A surface Ga atom (bonded to 4 O; 1.7 Å below the adsorbate-free surface's top heavy atom; one of 2 alike) beside the adsorbed product of the step O-H* + O-Mg(C5H5)* → (O)2Mg* + CpH (earlier: MgCp2 binds at O-H and loses Cp as CpH) on amorphous InGaZnO4 with 6.9 OH per nm² (coverage 0.86 per nm²) was studied in PBEsol ΔSCF on r2SCAN+rVV10 geometries (remark: its lab check passed, but had no case like this; one small patch, and a learned potential made the glass; the surface is metastable, as it has a lower form; its calibration, in a metal, may not carry over; the product may have lower forms), where its Ga 2p3/2 binding energy (referenced to the vacuum level of the adsorbate-free surface, calibrated to one measured line) equals 1121.44 eV. The reaction Cl* + SiH2Cl2 → H* + SiHCl3 on dimerized (100) face of Si0.5Ge0.5 (2×1 reconstruction, every dimer atom singly Cl-terminated) (1.22 nm² supercell, gas pressure 10 Pa) was studied in transition-state theory on HSE06-D3(BJ)//r2SCAN+rVV10 (remark: r2SCAN+rVV10 missed its lab check on sticking probabilities; one random arrangement of the alloy), where its Arrhenius activation energy for reaction from the adsorbed state (250 °C) equals 1.30 eV, its decadic logarithm of the rate coefficient in s⁻¹ for reaction out of the adsorbed state at 250 °C equals -1.1, its log10(k_rev/s⁻¹) at 250 °C equals -3.9 and its log10 of the reactive sticking coefficient at 250 °C equals -14.7.